Calculated properties

With HSE06, we obtain for the Mg(Ga)–Hf(Ga) complex in β-gallium oxide (C2/m) (charge +1, spin 1/2, on the Ga site with 6 O at a mean 2.00 Å and the Ga site with 6 O at a mean 2.00 Å, about C1 symmetry, nucleus: O with 3 Ga at 1.85 to 1.93 Å, 2.75 Å from the atom with the most spin) a ¹⁷O A_iso of -5.51 MHz, a ¹⁷O dipolar hyperfine coupling T (A∥ = a_iso + 2T) of -6.28 MHz, a ¹⁷O quadrupole coupling constant of 6.64 MHz, a nuclear quadrupole coupling asymmetry η of 0.12, a net spin within the atom's Voronoi cell of 0.033 electrons and a s-orbital spin population in the atom's PAW sphere of 0.001 electrons.
Calculations on the P(Si)–Al(Si) complex in tetragonal hafnium silicate (HfSiO4) (I4_1/amd) (charge 0, atom: O with 1 P at 1.55 Å and 2 Hf at 2.20 to 2.36 Å, 1.5 Å from the defect) with r²SCAN ΔSCF (remark: such values missed their lab check) yield an O 1s core-level binding energy shift from the defect-free crystal of 1.14 eV, an initial-state component of the oxygen 1s XPS chemical shift, referenced to the defect-free host of 0.99 eV and a final-state contribution to the O 1s core-level shift relative to the perfect crystal of 0.15 eV.
With CCSD(T)//ωB97X-D3(BJ), we obtain for the gas-phase dissociative ionization e⁻ + SnMe3(OMe) → SnMe2(OMe) + CH3⁺ + 2 e⁻ (remark: not checked against measurements) a 0 K thermochemical limit for the reaction of 12.78 eV.
With r²SCAN+rVV10, we obtain for the reaction Zn-O + HCl → Zn-Cl + H-O of one molecule with one Zn-O bond in amorphous InGaZnO4 (at one 1.97 Å bond picked for a low product, with the attacked Zn bonded to 4 O, and the leaving O to 2 Zn and 2 In at angles of 84°, 113° and 166° to the bond) (remark: a learned potential made the glass; other bonds change too; the molecule falls apart with no barrier; the attacked bond doesn't fully break) a ΔE_ZPE for the reaction (starting from the free gas and the empty glass) of 0.17 eV.
Calculations on one H substituting for O in amorphous In-Si-Zn oxide (In:Si:Zn = 3:1:2) (12 electron-trapping sites sampled, Fermi level at the CBM) with HISS (remark: a learned potential made the glass; not checked against measurements) yield a proportion of sites with a stable charge of +1 of 92 % and a proportion of sites with a stable charge of -1 of 8 %.
With r²SCAN + T-matrix and Boltzmann transport, we obtain for the S(O) defect in cassiterite (tin dioxide) (direction-averaged value for charge-neutral defects) (remark: this method missed its lab check) a κL at 300 K with 1 × 10¹⁷ defects/cm³ of 47.1 W m-1 K-1, a 300 K lattice thermal conductivity at a defect density of 1E18 cm-3 of 46.9 W m-1 K-1, a lattice thermal conductivity at 300 K for a defect concentration of 1 × 10¹⁹ cm⁻³ of 45.4 W m-1 K-1, a phononic thermal conductivity at 300 K with 1 × 10²⁰ defects per cubic centimeter of 36.1 W m-1 K-1 and a lattice thermal conductivity (LTC) with 1 × 10^21 defects/cm^3 at T = 300 K of 18.4 W m-1 K-1.
With ωB97X-D3(BJ), we obtain for the transition state of the gas-phase abstraction Ru(cymene)(tmm) + F → Ru(cyclo[C(CH(CH3)2)CHCHC(CH2)CHCH])(tmm) + HF (doublet path; cymene: p-cymene, tmm: trimethylenemethane) an unsigned imaginary frequency νi of 1257 1/cm, a r_Ru–F (extra reactant–reactant bond) of 2.70 Å, a Ru-F MBO (additional reactant–reactant bond) of 0.19, a Hirshfeld charge of the first reactant fragment of 0.33 e and an excess of spin-up over spin-down electrons on the first reactant's atoms of 0.92.
Calculations on AlH(CH3)2_ad on the IrAl(110) facet terminated by both Al and Ir and already bearing CH2CHCH2 at a surface density of 2.9 nm⁻² (periodic surface cell of 1.02 square nanometres) with optB88-vdW//rev-vdW-DF2 (remark: the same calculation in rev-vdW-DF2 missed its lab check on clean surfaces) yield an Ead (negative = bound) of -2.81 eV.
With PBE0-D3(BJ)/SMD//B3LYP-D4, we obtain for the hydrolysis of the Ge-Ge bond in GeH2(GeH3)-GeH3 (a cluster model of germanium) in aqueous solution (neat H₂O, direct path not via an adduct, 6 added explicit H₂O) (remark: this method missed its lab check) a complexation free energy at 25 °C (reactant complex minus separated reactants) of 16.6 kJ mol⁻¹, a G(intermediate) − G(separated reactants) at 25 °C (bond broken, new group on the center) of 153.7 kJ mol⁻¹ and a ΔGPC relative to isolated reactants (T = 25 °C) of 46.9 kJ mol⁻¹.
Calculations on an ordered monolayer of the carboxylic acid C7HF5O2 (R-COOH → RCOO* + H*, R = pentafluorophenyl, H* on a surface anion) on bare monoclinic HfO2(-111) (2.29 molecules per nm², 1 per cell) with rev-vdW-DF2 (remark: not checked against measurements) yield a grafting energy per molecule from the vapour onto the ungrafted surface (favourable when negative) of -2.87 eV and a SAM formation energy per area vs the unfunctionalized surface and gas-phase precursor (favorable when negative) of -6.6 eV/nm².
Calculations on the Cu(i)–Mg(Si) complex in quartz (silica) (P3_221) (charge +2, spin 3/2, about C1 symmetry, nucleus: O with 2 Si at 1.60 to 1.63 Å, 5.28 Å from the atom with the most spin) with DD-PBE0 on HSE06 geometries yield a ¹⁷O A_iso of -4.31 MHz, a ¹⁷O dipolar hyperfine coupling T (A∥ = a_iso + 2T) of -3.58 MHz, a ¹⁷O quadrupole coupling constant of -4.94 MHz and a net spin within the atom's Voronoi cell of 0.053 electrons.
Calculations on one H2O molecule in non-crystalline TiSi2O6 (at one cell's bottleneck, in a ring of 3 Ti, 6 Si and 9 O atoms, centred 2.05 Å from the nearest atom of the undisturbed glass, closest contact H to O 1.85 Å, at the transition state) with r²SCAN+rVV10 (remark: a learned potential made the glass; bonds of the glass change; a lower path may be missing) yield a highest harmonic frequency from the guest-only partial Hessian of 3830 1/cm, a rigid-host harmonic frequency ω of guest mode 2 (in descending order of frequency) of 3710 1/cm, a 3rd highest harmonic normal-mode frequency of the gas species with the glass network fixed of 1600 1/cm, a 4th highest harmonic frequency from the guest-only partial Hessian of 470 1/cm, a 5th highest harmonic frequency from the guest-only partial Hessian of 390 1/cm and a 6th highest harmonic frequency from the guest-only partial Hessian of 390 1/cm.
Calculations on the Ar(i) defect in wurtzite beryllium oxide (ground-state configuration along the migration path) with r²SCAN (remark: a rival form or path lies close; not checked against measurements) yield a relaxation volume in charge state 0 of 23.0 Å³.
Calculations on the first intermediate in the aqueous cleavage of the Ge-Ge bond of Ge(OH)-Ge at a corner of a ten-atom cage cut from germanium and capped with H, as on a (111) face (a cluster model of germanium) by HF (3 further explicit waters, etchant at 1 mol/L, associative path; at this point: adduct) with ωB97M-V/SMD//B3LYP-D4 yield a bond order (Wiberg) of the Ge–Ge linkage to the departing fragment of 0.86, a q_IAO(central Ge) of 0.56 e, a q_IAO(leaving Ge) of 0.04 e and a Ge-F Wiberg bond order (new bond) of 0.27.
With r²SCAN+rVV10, we obtain for rock-salt MgO with 2 Al for Mg and 2 N for O in 16 formula units (lowest arrangement found, stress-free, space group Fmmm) (remark: not checked against measurements) a fractional contribution of nitrogen to the valence band edge of 0.69, a fractional contribution of oxygen to the valence band edge of 0.23, a fractional contribution of magnesium to the valence band edge of 0.05, an O character of the CBM of 0.45, a Mg character of the CBM of 0.38 and an Al character of the CBM of 0.10.
Calculations on the Au(C) defect in cubic diamond (carbon) (charge 0, spin 3/2, about Td symmetry, nucleus: C with 4 C at 1.54 to 1.56 Å, 2.96 Å from the atom with the most spin, mean of 12 alike) with HSE06 yield a smallest-magnitude principal value of the ¹³C hyperfine tensor of 3.33 MHz, a middle principal component of the carbon-13 HFC tensor (ordered by magnitude) of 4.38 MHz, a ¹³C hyperfine principal value Azz (largest in magnitude) of 4.72 MHz and a core spin-polarisation contribution to the ¹³C Fermi contact term of -0.67 MHz.